Simulation summary

1T-PtSe₂, isolated sheet, N = 2 layers
functional: rev-vdW-DF2
cleavage energy E_cl: 0.4 J/m²

ScSbSe₂Te (R3m), isolated sheet, N = 2 layers
functional: PET-OMat-S+D3(BJ) (machine-learned potential)
cleavage energy E_cl: 0.5 J/m²

SrSbSe₂F (P4/nmm), isolated sheet, N = 2 layers
functional: r2SCAN+D3(BJ)
cleavage energy E_cl: 0.5 J/m²

Ga₂SeS (P3m1), isolated sheet, thickness 1 layer
functional: DFT-LDA
cleavage energy E_cl: 0.2 J/m²

paraguanajuatite (Bi₂Se₃), isolated sheet, N = 2 layers
functional: DFT-LDA
cleavage energy E_cl: 0.3 J/m²

SnSeS (P1), isolated sheet, N = 2 layers
functional: MACE-MPA-0+D3(BJ) (machine-learned potential)
cleavage energy E_cl: 0.4 J/m²

3R-MoSSe (R3m), sheet, 2 layers
functional: PBE+D3(BJ)
cleavage energy E_cl: 0.6 J/m²

InSe (R3m), sheet, 1 layer
functional: optB88-vdW
cleavage energy E_cl: 0.3 J/m²